crystal & symmetry & case & method & result \\
\hline
NiCs$_{2}$Cl$_{5}$ & I4mm & - & r2SCAN meta-GGA & magnetic moment per atom 0.12 μ_B/atom \\
Cu$_{2}$Rh$_{3}$Y & P6/mmm & V$_{\mathrm{Y}}^{0}$, simulation box of 36 atoms & HSE06 hybrid DFT & mean density of states in a window of roughly ±0.4 eV centred on E$_{F}$ 0.698 states/eV per atom \\